HSE06 ΔSCF on r²SCAN+rVV10 geometries predicts that a C atom (bonded to 3 H and Al; one of 3 alike) of intact adsorbed AlMe3 on α-cristobalite SiO2(101) slab terminated by 2.4 Me3SiO and 2.4 OH groups per nm² of surface (0.61 nm⁻² coverage) (remark: not checked against measurements; one of several forms of this termination) has a C 1s BE shift from the vapor-phase AlMe3 value for C with bonds to 3 H and Al of -1.78 eV.